Calculated properties

BaCoOS (100) (#63), BaCoOS termination above BaCoOS by r2SCAN meta-GGA => theoretical surface electronic gap 0.80 eV